First-principles data

PBEsol run on Mo5As4 in I4/m, (110) surface, 6.8 Å film finished: mean density of states in a window of roughly ±0.2 eV centred on E_F = 0.888 states/eV per atom
PBE+D3(BJ) run on HgSnSe3 in #156, isolated sheet, 1 layer finished: mean density of states in a window of roughly ±0.2 eV centred on E_F = 0.366 states/eV per atom
PBE run on (110)-oriented Fe2CoNi surface in #123, 8.1 Å film finished: mean density of states in a window of roughly ±0.2 eV centred on E_F = 0.800 states/eV per atom, electron spin polarization in an energy window around E_F = -57.75 %, maximum local spin moment = 2.859 μB
PBEsol run on Zr2N in P42/mnm, (001) surface, 6.6 Å film finished: mean density of states in a window of roughly ±0.2 eV centred on E_F = 0.928 states/eV per atom
PBE run on (11-20)-oriented HfTaC2 surface in #166, 7.9 Å film (remark: doubtful) finished: mean density of states in a window of roughly ±0.2 eV centred on E_F = 0.269 states/eV per atom
LDA run on (111)-oriented L12 Fe3Ge surface, 8.4 Å film finished: mean density of states in a window of roughly ±0.2 eV centred on E_F = 0.783 states/eV per atom, electron spin polarization in an energy window around E_F = -40.40 %, maximum local spin moment = 2.504 μB
PBEsol run on AlB2-type ScB2 in P6/mmm, (10-11) surface, 10.7 Å film finished: mean density of states in a window of roughly ±0.2 eV centred on E_F = 0.350 states/eV per atom
r2SCAN+rVV10 run on (010)-oriented NbWGe2Si2 surface in #8, 4.9 Å film finished: mean density of states in a window of roughly ±0.2 eV centred on E_F = 0.486 states/eV per atom
vdW-DF-cx run on MoN in P63/mmc, (11-20) surface, 4.3 Å film finished: mean density of states in a window of roughly ±0.2 eV centred on E_F = 0.457 states/eV per atom
PBE run on (100)-oriented AgCuIn4 surface in #97, 13.5 Å film finished: mean density of states in a window of roughly ±0.2 eV centred on E_F = 0.399 states/eV per atom
PBEsol run on AgInSn in Amm2 (remark: doubtful) finished: mean density of states in a window of roughly ±0.2 eV centred on E_F = 0.356 states/eV per atom
PBE run on (100)-oriented TaMoGe2Si2 surface in #12, 4.1 Å film finished: mean density of states in a window of roughly ±0.2 eV centred on E_F = 0.789 states/eV per atom
PBEsol run on (010)-oriented Ni2GaAs surface in #26, 17.0 Å film finished: mean density of states in a window of roughly ±0.2 eV centred on E_F = 0.375 states/eV per atom
PBE run on (100)-oriented IrCoGeSi surface in #4, 9.3 Å film finished: mean density of states in a window of roughly ±0.2 eV centred on E_F = 0.831 states/eV per atom
LDA run on (100)-oriented gold surface in #139, 5.1 Å film finished: mean density of states in a window of roughly ±0.2 eV centred on E_F = 0.298 states/eV per atom
PBE run on (110)-oriented AgNiAl surface in #107, 10.6 Å film finished: mean density of states in a window of roughly ±0.2 eV centred on E_F = 0.531 states/eV per atom
PBEsol run on Zr3Ti2N5 in C2/m, (100) surface, 3.5 Å film finished: mean density of states in a window of roughly ±0.2 eV centred on E_F = 0.656 states/eV per atom
rev-vdW-DF2 run on Ge2C3 in #160, isolated sheet, 1 layer finished: mean density of states in a window of roughly ±0.2 eV centred on E_F = 0.124 states/eV per atom
PBEsol run on rock-salt indium monotelluride finished: mean density of states in a window of roughly ±0.2 eV centred on E_F = 0.450 states/eV per atom
PBEsol run on ZrReSi in #189 finished: mean density of states in a window of roughly ±0.2 eV centred on E_F = 0.280 states/eV per atom
PBEsol run on (11-20)-oriented AlCo surface in #187, 4.1 Å film finished: mean density of states in a window of roughly ±0.2 eV centred on E_F = 1.300 states/eV per atom, electron spin polarization in an energy window around E_F = -52.13 %, maximum local spin moment = 1.067 μB
LDA run on CoNiGe2 in Pmc21, (010) surface, 17.8 Å film finished: mean density of states in a window of roughly ±0.2 eV centred on E_F = 0.414 states/eV per atom
WC run on ScGaAl2P4 in P4/mmm, (110) surface, 10.3 Å film finished: mean density of states in a window of roughly ±0.2 eV centred on E_F = 0.317 states/eV per atom
LDA run on HfSTe in #156, isolated sheet, 2 layers finished: mean density of states in a window of roughly ±0.2 eV centred on E_F = 0.230 states/eV per atom
PBE run on TaMoC2 in P-6m2, (11-20) surface, 8.9 Å film finished: mean density of states in a window of roughly ±0.2 eV centred on E_F = 0.549 states/eV per atom
PBEsol run on (100)-oriented titanium monosilicide surface in #65, 7.2 Å film finished: mean density of states in a window of roughly ±0.2 eV centred on E_F = 0.683 states/eV per atom
PBEsol run on C54 TiGe2 in Fddd, (100) surface, 6.3 Å film finished: mean density of states in a window of roughly ±0.2 eV centred on E_F = 0.859 states/eV per atom
r2SCAN+rVV10 run on AgAl3, slab cut parallel to the (010) plane, about 12 Å thick ({110} on the underlying cubic axes), with Co for the outermost Ag (remark: doubtful) finished: mean density of states in a window of roughly ±0.2 eV centred on E_F = 0.487 states/eV per atom
PBE run on CaAl2Si2 in P-3m1, (11-20) surface, 6.2 Å film finished: mean density of states in a window of roughly ±0.2 eV centred on E_F = 0.278 states/eV per atom
PBEsol run on RuNiAl4 in R-3m, (11-20) surface, 4.0 Å film finished: mean density of states in a window of roughly ±0.2 eV centred on E_F = 0.717 states/eV per atom
PBEsol run on Na2CdSi in #216 (remark: doubtful) finished: mean density of states in a window of roughly ±0.2 eV centred on E_F = 0.076 states/eV per atom
LDA+SOC run on (101)-oriented CuAu-type NaBi surface, 14.1 Å film finished: mean density of states in a window of roughly ±0.2 eV centred on E_F = 0.470 states/eV per atom